Crystal; Space group; Case; Functional; Remark; Vacuum work function [eV]; experiment
theta-TaN; P-6m2; (11-20) surface, 4.4 Å film; WC; -; 3.88; TaN (phase not stated): work function = 4.3 eV (film, approximate, gate metal)
GeBiSbSe4; -; Sn_Sb center in a sheet, on 1 of 4 sublattice sites; GGA-PBE; doubtful; 5.44; -
MnP-type NiSi(100) surface; Pnma; film 7.8 angstroms in thickness; r²SCAN; -; 4.91; NiSi (Pnma): work function = 4.84 eV (approximate value)
layered CoLiO2(11-20) surface; -; film 5.7 angstroms in thickness; GGA-PBEsol; -; 4.41; CoLiO2 (R-3m): work function = 4.36 eV (p-type)
SbGaSe2Te; R3m; 2D sheet, 2 layers thick; PBE+D3(BJ); doubtful; 4.14; -
L12 AgPt3; Pm-3m; (111) surface, 6.8 Å film; r²SCAN+rVV10; -; 5.49; -
BiSbTe3; -; neutral Te_Bi center in a sheet, 20-atom host supercell; DFT-LDA; -; 4.84; -
ZrTe2; P-3m1; sheet, 1 layer; r²SCAN; -; 4.92; -
η-AuSn4; Ccce; (001) surface, 13.0 Å film; r²SCAN+rVV10; -; 4.31; -
NiCu2; Immm; (010) surface, 8.8 Å film; GGA-PBE; -; 4.76; -
Hg; -; (101)-cut slab, thickness ~12 Å, Zn replacing the outermost Hg atoms; GGA-PBE; -; 3.30; -
cubic NbC(001) surface; -; film 11.1 angstroms in thickness; GGA-PBEsol; -; 3.79; NbC (Fm-3m): work function = 3.8 eV
D019 SnMg3(0001) surface; -; film 10.3 angstroms in thickness; r²SCAN; -; 3.67; -
hcp Ru(0001) surface; P63/mmc; film 4.3 angstroms in thickness; GGA-PBE; -; 5.00; work function = 5.52 eV (single crystal, (0001) face, photoemission)
beta-MoSi2; P6222; (0001) surface, 13.1 Å film; r²SCAN; -; 4.11; MoSi2 (I4/mmm): work function = 4.73 eV
WMoNi4; C2/m; (100) surface, 11.4 Å film; GGA-PBEsol; -; 5.23; -
NbO2; C2/m; (001) surface, 18.9 Å film; GGA-PBE; -; 2.55; -
V2N3(10-10) surface; P-3m1; film 7.2 angstroms in thickness; GGA-PBEsol; -; 3.75; -
Se(110) surface; Pbam; film 7.2 angstroms in thickness; DFT-LDA; -; 5.11; Se (phase not stated): work function = 5.9 eV (clean surface in vacuum)
Bi2Sn3(0001) surface; P-3m1; film 14.0 angstroms in thickness; GGA-PBE; -; 3.93; -
ordered Ta0.5Nb0.5As(010) surface; Imm2; film 6.9 angstroms in thickness; DFT-LDA; -; 4.98; -
CoZrH3(100) surface; Cmcm; film 5.3 angstroms in thickness; GGA-PBE; -; 3.60; -
In; -; (001)-cut slab, thickness ~11 Å, Cu replacing the outermost In atoms; r²SCAN; -; 3.95; -
Ti2Hf(110) surface; C2/m; film 11.5 angstroms in thickness; DFT-LDA; -; 3.67; -
MoNbSe4; Cm; 2D sheet, 1-layer; PBE+D3(BJ); -; 5.46; -
marcasite-type RuSb2(100) surface; -; film 15.0 angstroms in thickness; PW91; -; 4.60; -
VTiSi4(110) surface; F222; film 6.1 angstroms in thickness; GGA-PBE; -; 4.23; -
Ag3Pd(11-20) surface; P-6m2; film 7.1 angstroms in thickness; GGA-PBEsol; -; 4.40; -
SnZrSe4; C2/m; 2D sheet, 4 layers thick; DFT-LDA; -; 6.06; -
β-SbO2(001) surface; C2/c; film 6.5 angstroms in thickness; revPBE; -; 4.61; -
TiNi3Al2; P-3m1; (11-20) surface, 4.1 Å film; GGA-PBEsol; -; 4.64; -
beta-Sn3N4; P63/m; (10-10) surface, 7.6 Å film; r²SCAN; -; 6.04; -